crystal, space group, case, method, remark, result
"Hf0.5Zr0.5O2, polar orthorhombic phase (Pca21)", -, "polar-phase (011) in-plane lattice, ε∥ = 0%, this phase in its lowest-energy epitaxial orientation, single quasirandom Hf16Zr16O64 supercell", DFT-LDA, not checked against measurements, energy relative to the polar Pca21 film 0.0 meV per formula unit
B at the coincidence boundary between Ru (0001) and TiN (001), -, "interfacial solute density of one atom per 1.01 nm², 16:11 surface cells in coincidence at 4.3°, TiN side strained by 3.1% and -0.2%", RPBE, "the same calculation in r2SCAN missed its lab check; an idealized interface, with no sites tried inside the TiN", Rice-Wang change in the work of separation per solute atom (negative if embrittling) (solute on the TiN fracture surface) 2.17 eV
reaction AlH3(N(CH3)3)* → AlH3* + N(CH3)3* on Al/Rh-terminated RhAl(110) precovered with 5.9 Cl per nm², -, lateral cell area: 1.01 nm², harmonic transition-state theory on rev-vdW-DF2, "this method missed its lab check on clean surfaces' barriers; the barrier may be too high, as the path starts above the reactants' lowest state; only an estimate, as no saddle converged; may be too fast, as any rise to the separated fragments isn't counted", "log10 of the reaction probability per collision from the gas (300 °C, if the layer doesn't block it) 0.0"
"silanol-terminated SiO2(101) in the α-cristobalite structure, αOH = 4.9 OH/nm² (single silanols only)", -, "reaction O-Mn(iPr-amd)* + H2O → O-Mn(OH)* + HiPr-amd (co-reactant's ligand exchange; following O-H* + Mn(iPr-amd)2 → O-Mn(iPr-amd)* + HiPr-amd; the grafted Mn is bonded to one O and one OH of the surface; iPr-amd = N,N'-diisopropylacetamidinato), lateral cell area of 1.63 nm²", r2SCAN+rVV10, the saddle may be that of another motion, Bader charge of the reacting Mn atom at the transition state 1.47 e; Bader charge of the reacting O atom at the transition state -1.16 e; Bader charge of the reacting H atom at the transition state 0.59 e
MoS2, P63/mmc, "2H, relaxed (pure) shear in the (0001)[2-1-10] system", r2SCAN+rVV10, -, distance between the Mo-S neighbours that the load stretches most (at 7.9% shear strain) 2.405 Å; distance between the Mo-S neighbours that the load stretches most (at 8.8% shear strain) 2.405 Å; distance between the Mo-S neighbours that the load stretches most (at 10.5% shear strain) 2.405 Å
CH3CH(CH3)CH3* → CH3CH(CH2)CH3* + H* on Al/Cu-terminated θ-CuAl2(101), -, -, harmonic transition-state theory on RPBE//rev-vdW-DF2, "the reactant is unbound in this method, so this means little", log10 of the forward rate constant in s⁻¹ (200 °C) -5.4; log10 of the forward rate constant in s⁻¹ (300 °C) -2.4; log10 of the forward rate constant in s⁻¹ (400 °C) -0.2
reconstructed amorphous Al2O3 with F, -, "recoil ejection of F from the surface, single recoil event of 8.471 eV, outermost F knocked outward at 0° to the surface normal, 1 F-Al bond to the substrate, 1.11 nm² supercell at 0 K", r2SCAN molecular dynamics, a learned potential made the glass, magnetic moment within the F's atomic spheres (at 6 fs) 0.00 μB; magnetic moment within the F's atomic spheres (at 12.91 fs) 0.00 μB; magnetic moment within the F's atomic spheres (at 19.71 fs) 0.00 μB; magnetic moment within the F's atomic spheres (at 29.48 fs) 0.34 μB; magnetic moment within the F's atomic spheres (at 41.2 fs) 0.47 μB; magnetic moment within the F's atomic spheres (at 54.76 fs) 0.53 μB
amorphous indium-zinc oxide (1:5 In:Zn), -, "O atom (neighbours Zn at 1.96 Å (which has 4 O), Zn at 1.98 Å (4 O), Zn at 2.06 Å (5 O), In at 2.23 Å (6 O)), no defects, quench #3", r2SCAN meta-GGA, not checked against measurements; a learned potential made the glass, initial-state O 1s binding-energy shift (relative to its element's mean in the defect-free film) -0.18 eV
bare NiAl(110) surface, -, "surface Al atom (bonded to 6 Ni and 3 Al, and to Cl and W of the adsorbate; 0.1 Å above the adsorbate-free surface's top heavy atom) beside intact adsorbed WCl6, at a coverage of 1.08/nm²", RPBE ΔSCF on r2SCAN+rVV10 geometries, "its lab check passed, but had no case like this; partly dissociated, with a bond stretched by over 18%; may be in another magnetic state; its calibration, in a metal, may not carry over; at best metastable, as a reacted form is lower", "core-level Al 2p3/2 binding energy (from the Fermi level, calibrated to one measured line) 72.85 eV"
BiSbTe3, P2/m, "point defect Pt(i), alloy with ordered site occupancies", DD-RSH-CAM, -, "distance from the Pt atom to its nearest neighbour, Sb (charge 0) 2.55 Å"
wurtzite GaN, P63mc, "Be on Ga's site next to a vacancy of N, charge +2, Cs symmetry, local vibrational mode: the highest of 5", PBEsol at r2SCAN's lattice, -, harmonic wavenumber 802 cm-1
Co, Fm-3m, "pair of nitrogen and oxygen interstitials, supercell of 108 sites, pair distance 3.65 Å, 1 shared host neighbour, N with 6 and O with 6 neighbouring Co", r2SCAN meta-GGA, -, change in the relaxation volume on pairing -0.3 Å³; largest displacement of a host atom 0.23 Å; Bader charge of N -1.21 e; shortest N-Co distance 1.80 Å; Bader charge of O -1.16 e; shortest O-Co distance 1.85 Å
reaction MoH2Cp2(g) + 13 O2(g) → Mo(s) + 10 CO2(g) + 6 H2O(g), -, -, RPBE//rev-vdW-DF2, "this method missed its lab check, putting depositions too far uphill", electronic reaction energy -54.31 eV; reaction free energy with each gas at 1 bar (200 °C) -54.94 eV; reaction free energy with each gas at 1 bar (300 °C) -55.18 eV; reaction free energy with each gas at 1 bar (400 °C) -55.43 eV
Si vacancy near the Al2O3/4H-SiC(0001) interface, -, "in 4H-SiC, 5.9 Å from interface 1 on the Si face (0001) facing Al2O3, bonded to 4 C", HSE06 hybrid DFT, one site in one model, "net spin moment (charge state -3) 1 μB; shortest distance across the vacancy, C-C (charge state -3) 3.34 Å; largest Hirshfeld spin of one atom, on C (charge state -3) 0.55 μB"
a-InGaZnO (In:Ga:Zn = 4:1:1), -, "O atom (bonded to 1 In, 1 Ga and 1 Zn; 3.16 Å from the defect) at an O vacancy holding one H (charge -1; as H on metal; the missing O was bonded to 2 In, 1 Ga and 1 Zn; nearest metals In at 1.7 Å, Ga at 1.8 Å, Zn at 2.3 Å, In at 2.5 Å and Zn at 3.8 Å)", r2SCAN meta-GGA, "such values missed their lab check; a learned potential made the glass; metals trap two of the electrons, and in HSE06 such forms are almost never as stable as charge +1", quadrupole coupling C_Q of ¹⁷O 5.69 MHz; field-gradient asymmetry η 0.17
reaction Si2H6* → 2 SiH3* on Ni/Si-terminated NiSi(111) precovered with 1.9 Me-amd per nm², -, "1.54 nm² cell, Me-amd: N,N'-dimethylacetamidinate", optB88-vdW//rev-vdW-DF2, "the same calculation in rev-vdW-DF2 missed its lab check on clean surfaces' barriers; an adsorbed state may be short-lived; the search may have missed a lower arrangement of the layer; the barrier may be far too high, as the top wasn't joined to the reactant; getting through the layer probably has a higher barrier; no saddle, as the path falls straight to the products", energy of the proposed path's top above the adsorbed reactant 0.73 eV
a-InGaZnO (In:Ga:Zn = 3:2:1), -, "In atom (bonded to 5 O at 2.04 to 2.17 Å), no defects, quench #8", r2SCAN with semicore states, "such values missed their lab check, which had only other elements; a learned potential made the glass", quadrupole coupling C_Q of ¹¹⁵In -235 MHz
a-InGaZnO (In:Ga:Zn = 10:1:1), -, "O atom (bonded to 2 In, 1 Ga and 1 Zn; 3.26 Å from the defect) at an O vacancy holding two H (charge +2; as one H on metal and a hydroxyl; the missing O was bonded to 3 In and 1 Ga; nearest metals Ga at 1.8 Å, In at 2.2 Å, In at 2.5 Å, In at 2.8 Å and In at 3.6 Å)", r2SCAN meta-GGA, such values missed their lab check; a learned potential made the glass; includes a lasting rearrangement of the glass, quadrupole coupling C_Q of ¹⁷O 2.59 MHz; field-gradient asymmetry η 0.74
NbC, Fm-3m, migration of the nitrogen interstitial, RPBE + harmonic transition-state theory on rescaled r2SCAN geometries and vibrations, "not checked against measurements; the barrier differs much at the rougher settings that chose the path; most of the impurity would be trapped at vacancies, so a measured diffusivity would be lower", log10 of the diffusivity in m²/s (100 °C) -21.2; log10 of the diffusivity in m²/s (400 °C) -15.2; log10 of the diffusivity in m²/s (800 °C) -12.4; activation energy of diffusion (Arrhenius slope at 400 °C) 1.00 eV; log10 of the diffusion prefactor D0 in m²/s (400 °C) -7.7
adsorbate-free CoSi2(111) cut to expose an intact Si-Co-Si sandwich layer, -, "surface Si atom (bonded to 3 Co and 3 Si, and to N of the adsorbate; level with the adsorbate-free surface's top heavy atom) beside intact adsorbed HNEtMe, at a coverage of 0.91/nm²", PBEsol ΔSCF on r2SCAN+rVV10 geometries, "its lab check passed, but had no case like this", "core-level Si 2p3/2 binding energy (from the Fermi level, calibrated to one measured line) 99.62 eV; core-level Si 2p3/2 binding-energy shift (relative to the substrate's own line) 0.04 eV"
reaction of adsorbed Al(CH3CH(CH2)CH3)2 with adsorbed RuCl2(CO)3 to give adsorbed Al(CH3CH(CH2)CH3)2Cl and RuCl(CO)3 on the Al/Ru-terminated (110) surface of RuAl, -, -, rev-vdW-DF2, this method missed its lab check; the saddle has no imaginary mode on a rigid slab, activation barrier from the separately adsorbed reactants 0.15 eV
ZnF adsorbed on Pt(111), -, -, optB88-vdW//rev-vdW-DF2, the same calculation in rev-vdW-DF2 missed its lab check, "formation energy (against Zn(s), HF(g) and H2(g)) -1.33 eV"
polar orthorhombic HfO2 (space group Pca2_1) with 6.25% of the cations replaced by Ba and 6.25% by W, -, "zero pressure, one Hf28Ba2W2O64 SQS", HSE06 hybrid DFT, not checked against measurements, mean optical permittivity 4.45
the reaction TiBr4* → TiBr3* + Br* on Al-terminated γ-TiAl(110) precovered with 8.8 CH3 per nm², -, 1.37 nm² cell, harmonic transition-state theory on optB88-vdW//rev-vdW-DF2, "the same calculation in rev-vdW-DF2 missed its lab check on clean surfaces' barriers; the surface itself rearranges; the layer rearranges into a lower form than its reference; counts from the reactant's rearranged layer; the top may be too high, as its layer is in a higher form than the reactant's; the search may have missed a lower arrangement of the layer; may include a further rebuilding of the surface; the layer is metastable; only an estimate, as no saddle converged; may be too fast, as any rise to the separated fragments isn't counted", log10 of the forward rate constant in s⁻¹ (200 °C) 1.3; log10 of the forward rate constant in s⁻¹ (300 °C) 3.1; log10 of the forward rate constant in s⁻¹ (400 °C) 4.4